Calculated properties

When Ga₂InAs₃ (No. 44) (+0.5% isotropic strain within the (010) plane) is calculated with GGA-PBEsol, the lattice constant a is 4.118 Å, the lattice constant b is 12.26 Å, the lattice constant c is 5.835 Å, the density is 5.400 g/cm³, the mean distance to the nearest neighbour is 2.480 Å and the shortest distance from As to its first shell of neighbours is 2.452 Å.

We ran GGA-PBEsol on ZnCd₂S₂Se (No. 44) (uniaxial strain ∥ [010]: -1.2%) and found that its lattice constant a is 4.069 Å, its lattice constant b is 12.01 Å, its lattice constant c is 5.843 Å, its density is 5.039 g/cm³, its mean distance to the nearest neighbour is 2.407 Å and its shortest distance from Zn to its first shell of neighbours is 2.313 Å.